Simulation summary

orthorhombic nickel trialuminide (Pnma, No. 62), cementite-type structure, axes c < a < b, in shear on (010) along [100], other stresses relaxed | r²SCAN | length of the most stretched Ni–Al bond at 17.5% shear strain 2.689 Å | length of the most stretched Ni–Al bond at 21% shear strain 2.799 Å | length of the most stretched Ni–Al bond at 22.8% shear strain 2.865 Å | length of the most stretched Ni–Al bond at 24.5% shear strain 2.960 Å